Simulation summary

C₅H₇O₂Tl (Iba2) by r2SCAN+rVV10 -> elastic constant C11 20.7 GPa, elastic constant C12 10.1 GPa, elastic constant C13 16.0 GPa, elastic constant C22 28.0 GPa, elastic constant C23 5.0 GPa, elastic constant C33 21.1 GPa
GaLa₃C (C2/m) by r²SCAN -> elastic constant C11 76.2 GPa, elastic constant C12 31.1 GPa, elastic constant C13 34.5 GPa, elastic constant C22 59.1 GPa, elastic constant C23 22.0 GPa, elastic constant C33 45.8 GPa
Y7Ir2S2 (Imm2) by r²SCAN -> elastic constant C44 29.3 GPa, elastic constant C55 49.0 GPa, elastic constant C66 45.0 GPa
PtIrY₂Si₄ (Amm2) by r²SCAN -> elastic constant C44 63.1 GPa, elastic constant C55 61.9 GPa, elastic constant C66 48.6 GPa
PdRhSr₆ (Amm2) by r2SCAN+rVV10 -> elastic constant C11 30.7 GPa, elastic constant C12 17.1 GPa, elastic constant C13 10.2 GPa, elastic constant C22 48.1 GPa, elastic constant C23 15.6 GPa, elastic constant C33 29.5 GPa
AuLa₄AsSe₂ (P2/m) by r2SCAN+rVV10 -> elastic constant C44 40.2 GPa, elastic constant C55 35.0 GPa, elastic constant C66 30.4 GPa, elastic constant C15 -11.9 GPa, elastic constant C25 12.0 GPa, elastic constant C35 1.4 GPa
SnAlSbO₆ (P3̄1c) by r²SCAN -> elastic constant C11 393 GPa, elastic constant C12 149 GPa, elastic constant C13 141 GPa, elastic constant C33 297 GPa, elastic constant C44 139 GPa, elastic constant C15 9.4 GPa
Ga₂Ba₅Se₈ (Cmce) by r2SCAN+rVV10 -> elastic constant C11 65.4 GPa, elastic constant C12 28.2 GPa, elastic constant C13 24.5 GPa, elastic constant C22 61.6 GPa, elastic constant C23 16.4 GPa, elastic constant C33 68.0 GPa
Ag₂GeTe₃ (Cc) by r2SCAN+rVV10 -> elastic constant C44 12.7 GPa, elastic constant C55 8.3 GPa, elastic constant C66 14.0 GPa, elastic constant C15 11.1 GPa, elastic constant C25 -2.4 GPa, elastic constant C35 1.6 GPa
Li₁₂Na₃CsGe₄O₁₆ (I4/m) by r²SCAN -> elastic constant C16 1.8 GPa
Ti₆PdS₁₂ (C2/m) by r²SCAN -> elastic constant C46 -14.0 GPa
CuMgS₂O₈ (P2₁/c) by r²SCAN -> elastic constant C11 111 GPa, elastic constant C12 64.6 GPa, elastic constant C13 33.3 GPa, elastic constant C22 168 GPa, elastic constant C23 49.0 GPa, elastic constant C33 103 GPa